[optB88-vdW//rev-vdW-DF2] bond scission in SiH₂CH₃* to give CH₃* and SiH₂* on NiSi(010) with a mixed Ni–Si termination (axis convention b < a < c) (remark: the same calculation in rev-vdW-DF2 missed its lab check; a bond is so stretched that an adsorbate may be little more than its pieces): activation barrier from the adsorbed reactant = 0.84 eV
[RPBE//rev-vdW-DF2] the reaction MoCp2Cl2* → MoCp2Cl* + Cl* on Mo(110) (remark: it probably has a faster way to split; further bonds break past the saddle): activation barrier from the adsorbed reactant = 0.29 eV, energy of the transition state relative to the gas-phase reactant = -0.64 eV
[rev-vdW-DF2] the reaction Rh(Me-amd)(CO)2* → Rh(CO)2* + Me-amd* on Rh(111) precovered with 5.7 NH per nm², 1.57 nm² cell, Me-amd: N,N'-dimethylacetamidinate (remark: this method missed its lab check on clean surfaces' barriers; the barrier may be too high, as the path starts above the reactants' lowest state): activation barrier from the adsorbed reactant = 0.49 eV, energy of the transition state relative to the gas-phase reactant = -1.86 eV
[rev-vdW-DF2] Ru(PF₃)₂* ⟶ Ru(PF₃)* + PF₃* on Ru/Si-terminated RuSi(110) with the CsCl structure and an Si areal density of 14.4 per nm², simulation cell of 0.97 nm² in the surface plane (remark: this method missed its lab check on clean surfaces' barriers; the surface itself rearranges; the layer rearranges into a higher form than its reference, and a lower one may exist; the barrier may be too high, as the path starts above the reactants' lowest state): activation barrier from the adsorbed reactant = 1.64 eV
[optB88-vdW//rev-vdW-DF2] SiH₂Cl₂* dissociation to SiH₂Cl* and Cl* on CH₃CH(CH₃)O-precovered (4.4 nm⁻²), Si-terminated C54-TiSi₂(111), simulation cell of 1.36 nm² in the surface plane (remark: the same calculation in rev-vdW-DF2 missed its lab check on clean surfaces' barriers; the surface itself rearranges; the layer rearranges into a lower form than its reference; an adsorbed state may be short-lived; the layer has a lower arrangement that the search missed; counts from the reactant's rearranged layer; the top may be too high, as its layer is in a higher form than the reactant's; the search may have missed a lower arrangement of the layer; getting through the layer probably has a higher barrier): activation barrier from the adsorbed reactant = 1.34 eV
[r²SCAN+rVV10//rev-vdW-DF2] reaction Ir(CH2CHCHCH2)(Cp)* → Ir(CH2CHCCH2)(Cp)* + H* on Ir(211) precovered with 7.7 NH per nm², simulation cell of 1.82 nm² in the surface plane (remark: the same calculation in rev-vdW-DF2 missed its lab check on clean surfaces' barriers; the barrier may be too high, as the path starts above the reactants' lowest state): activation barrier from the adsorbed reactant = 1.03 eV
[optB88-vdW//rev-vdW-DF2] surface reaction SiClI_ads → SiCl_ads + I_ads on CoSi₂(110), Co/Si termination (remark: the same calculation in rev-vdW-DF2 missed its lab check): activation barrier from the adsorbed reactant = 0.22 eV
[RPBE//rev-vdW-DF2] reaction TiBr4* → TiBr3* + Br* on Al-terminated γ-TiAl(110) precovered with 17.5 Al per nm², simulation cell of 1.37 nm² in the surface plane: activation barrier from the adsorbed reactant = 0.14 eV, energy of the transition state relative to the gas-phase reactant = -0.24 eV, energy of the transition state less that on the clean surface, both relative to the gas = 0.65 eV